Formula & Symmetry & System & Theory & Result \\
\hline
hexagonal Mn$_6$ZrSi$_6$ & P6/mmm, No. 191 & - & r²SCAN & E$_f$ -0.44 eV/atom \\
(110) monoclinic InPd$_2$Sr$_2$ surface & C2/c, No. 15 & - & r²SCAN & E$_{surf}$ 0.74 J/m^2 \\
(010) monoclinic Hf$_3$Sc$_2$N$_4$ surface & C2/m, No. 12 & - & r²SCAN & work function 2.62 eV \\
Zr3PbC & Pm-3m & (110) surface & r²SCAN+rVV10 & E$_{surf}$ 1.81 J/m^2 \\